Calculated properties

* a-Al2O3 with 7.2 surface OH sites per nm², band of the O-H stretch of OH bonded to two Al (the higher in wavenumber of 2 such; one mode per cell), 1.1 nm² cell: r2SCAN+rVV10 (remark: one small patch, and a learned potential made the glass) mean bond length ⟨r⟩ of the stretching bonds 0.957 Å, longitudinal interatomic force constant (Cartesian IFC) of the bond 51.2 eV/Å²
* hydroxylated (101) face of α-cristobalite SiO2 with 4.9 OH nm⁻² present as single silanols, band of the O-H stretch of weakly hydrogen-bonded OH bonded to Si (one mode per cell) at the reacting site after the step O-MoCl4* + H2S → O-MoCl3(SH)* + HCl (earlier: MoCl5 binds at O-H and loses Cl as HCl), 1.6 nm² cell: r2SCAN+rVV10 (remark: the product may have lower forms) mean bond length ⟨r⟩ of the stretching bonds 0.969 Å, longitudinal interatomic force constant (Cartesian IFC) of the bond 46.8 eV/Å², H···O hydrogen-bond length 2.27 Å
* hydroxylated m-HfO2(001) with 7.6 bridging OH/nm², band of the Hf-O stretch of OH bonded to three Hf (the lower in wavenumber of 2 such; one mode per cell) at the reacting site before the step O-H* + O-HfCl3* → (O)2HfCl2* + HCl (earlier: HfCl4 binds at O-H and loses Cl as HCl; one surface proton had also moved), 1.1 nm² cell: PBEsol mean bond length ⟨r⟩ of the stretching bonds 2.227 Å
* β-phase Si3N4 (0001) surface with areal densities of 6.0 NH2/nm² and 6.0 NH/nm², band of the symmetric Si-N stretch of NH bonded to two Si (mixed with the motion of the slab's own bonds; one mode per cell) at the reacting site after the step N-H* + SiCl4 → N-SiCl3* + HCl, 1.5 nm² cell: PBEsol (remark: the product may have lower forms) mean bond length ⟨r⟩ of the stretching bonds 1.732 Å
* amorphous InGaZnO4 with 6.9 OH per nm², band of the antisymmetric C-H stretch of CH3 bonded to C (mixed with the antisymmetric C-H stretch of CH2 bonded to C and Zn; 3 modes per cell) at the reacting site before the step O-H* + O-ZnEt* → (O)2Zn* + C2H6 (earlier: ZnEt2 binds at O-H and loses Et as C2H6), 1.2 nm² cell: r2SCAN+rVV10 (remark: one small patch, and a learned potential made the glass) mean bond length ⟨r⟩ of the stretching bonds 1.095 Å, longitudinal interatomic force constant (Cartesian IFC) of the bond 29.1 eV/Å², portion of the band attributable to the stated motion 65 %
* H-terminated Si(100)-(2×1) (one H per dimer atom), band of the C-C stretch of CH3 bonded to C (mixed with the N-C stretch of CH3 bonded to N; N-C stretch of CH2 bonded to C and N; the 2nd highest in wavenumber of 3 such; one mode per cell) at the reacting site after the step Si-H* + Hf(NEtMe)4 → Si-Hf(NEtMe)3* + HNEtMe, 1.2 nm² cell: r2SCAN+rVV10 (remark: the product may have lower forms) mean bond length ⟨r⟩ of the stretching bonds 1.522 Å, longitudinal interatomic force constant (Cartesian IFC) of the bond 17.6 eV/Å², portion of the band attributable to the stated motion 28 %